Ca dissolved interstitially in amorphous silicon nitride SiN:H with 20% H, εF = Eg/2, referenced to the VBM by HSE06 on r²SCAN geometries (remark: not checked against measurements; the glass is a bond-switching model; no lower charge was tried; the guest binds to a flaw of the glass in some cells) -> energetically favored charge state 0.00 e
an extra Ru atom in hydrogenated amorphous silicon, with 10% H, Fermi level at mid-gap by HSE06 on r²SCAN geometries (remark: not checked against measurements; a learned potential made the glass) -> energetically favored charge state 0.00 e
lithium interstitial in amorphous ZnSnO3, εF = Eg/2, referenced to the VBM by r²SCAN+rVV10 on r²SCAN geometries (remark: not checked against measurements; a learned potential made the glass) -> energetically favored charge state 1 e
added Ag atom in a-Si:H (H content 10 at.%), εF = Eg/2, referenced to the VBM by DFT (r2SCAN) (remark: not checked against measurements; a learned potential made the glass; no lower charge was tried) -> energetically favored charge state -1 e
single Cu interstitial in low-density amorphous SiO2, εF = Eg/2, referenced to the VBM by r²SCAN+rVV10 on r²SCAN geometries (remark: not checked against measurements; the glass is a bond-switching model) -> energetically favored charge state 1 e
hexagonal aluminum nitride (P6_3mc, no. 186), substitutional Si on the Al site at a mixed-type threading dislocation with b = a + c, 1/3⟨11-23⟩ dislocation on (1-100), line parallel to [0001], energetically preferred core among those found, defect–defect distance along the line 10.0 Å by HSE06 on r²SCAN geometries (remark: not checked against measurements) -> equilibrium charge state q at the dislocation core for EF = E_VBM + Eg/2 1 e, most stable charge state in the bulk with the Fermi level at mid-gap 1 e, core-site defect level (+1/-1) above bulk Ev 3.52 eV
an extra Ga atom in amorphous sp²-bonded BN, Fermi level at mid-gap by PBEsol on r²SCAN geometries (remark: not checked against measurements; the glass is a bond-switching model; this method may prefer other sites) -> energetically favored charge state 1 e
cubic silicon (Fd-3m, no. 227), interstitial zinc atom at a 90° Shockley partial dislocation, Burgers vector 1/6⟨112⟩, line along ⟨110⟩, glide plane (111), core structure: glide set, with the double-period reconstruction, one defect per 15.4 Å of line by HSE06 on r²SCAN geometries (remark: not checked against measurements) -> equilibrium charge state q at the dislocation core for EF = E_VBM + Eg/2 0.00 e, most stable charge state in the bulk with the Fermi level at mid-gap 1 e, core-site defect level (+2/+1) above bulk Ev 0.12 eV, core-site defect level (+1/0) above bulk Ev 0.30 eV, bulk defect level (+2/+1) above Ev 0.34 eV, bulk defect level (+1/0) above Ev 0.74 eV
lithium interstitial in amorphous Sc2O3, εF = Eg/2, referenced to the VBM by HSE06 on r²SCAN geometries (remark: not checked against measurements; a learned potential made the glass) -> energetically favored charge state 1 e
extra Pb atom in porous organosilicate glass (SiCOH) with two methyl groups to three Si, εF = Eg/2, referenced to the VBM by DD-PBE0 on r²SCAN geometries (remark: not checked against measurements; the glass is a bond-switching model; a higher charge may be more stable) -> energetically favored charge state 1 e
single Al interstitial in low-density amorphous SiO2, εF = Eg/2, referenced to the VBM by PBEsol on r²SCAN geometries (remark: not checked against measurements; the glass is a bond-switching model; a higher charge may be more stable) -> energetically favored charge state 1 e
extra Cu atom in porous organosilicate glass (SiCOH) with two methyl groups to three Si, εF = Eg/2, referenced to the VBM by r²SCAN+rVV10 on r²SCAN geometries (remark: not checked against measurements; the glass is a bond-switching model) -> energetically favored charge state 1 e
an extra Mo atom in amorphous HfSiO4, Fermi level at mid-gap by HSE06 on r²SCAN geometries (remark: not checked against measurements; a learned potential made the glass; a higher charge may be more stable) -> energetically favored charge state 2 e
sodium interstitial in amorphous La2O3, εF = Eg/2, referenced to the VBM by PBEsol on r²SCAN geometries (remark: not checked against measurements; a learned potential made the glass) -> energetically favored charge state 1 e
extra Mo atom in OSG (SiCOH) with a methyl group on every Si, εF = Eg/2, referenced to the VBM by r²SCAN+rVV10 on r²SCAN geometries (remark: not checked against measurements; the glass is a bond-switching model; a higher charge may be more stable) -> energetically favored charge state 1 e
potassium interstitial in amorphous CaMgSi2O6, εF = Eg/2, referenced to the VBM by HSE06 on r²SCAN geometries (remark: not checked against measurements; a learned potential made the glass) -> energetically favored charge state 1 e